First-principles data

With PBEsol, we obtain for the (10-10) surface of ScNbInC (P63mc) (11.3 Å film) (remark: doubtful: it includes the strain energy of another functional's geometry) a surface energy per unit area of 2.40 J m⁻².
Calculations on Zn5S3Te2 (C2) with HSEsol yield a calculated max. energy gap near EF of 2.530 eV and a calculated gap between the highest occupied and lowest unoccupied levels of 2.530 eV.